Computed values

AgTaS3 (space group Cmcm), H_i defect / r²SCAN with HSE06 band edges / trap level E_t − E_v (+1/0): 0.36 eV / trap depth E_c − E_t (+1/0): 0.03 eV
monoclinic hafnium oxide, S_O-Zr_Hf pair / r²SCAN (remark: S_O–Zr_Hf(+6) has rearranged away from the named sites; S_O–Zr_Hf(+6) may not be converged) / trap level E_t − E_v (+6/+4): 0.17 eV
Cu3In2GaSe6 (space group C2), Ni_Cu defect, Wyckoff site 4c, atomic coordinates 0.17, 0.5, 0.33 / HSE06 / trap level E_t − E_v (+1/0): 0.39 eV / trap depth E_c − E_t (+1/0): 0.56 eV
BeCdGe2P4 (space group I-4), Pm_Cd defect / r²SCAN with HSE06 band edges (remark: 4f levels left out) / trap level E_t − E_v (+1/-1): 1.27 eV / trap depth E_c − E_t (+1/-1): 0.45 eV